[PBEsol+DMFT] Hf2Nb2C3N (space group Pmmm): long-time d-shell moment in the paramagnet (maximum over sites) = 0.036 μ_B, max. d-shell μ_inst = 1.642 μ_B, QP mass enhancement = 1.043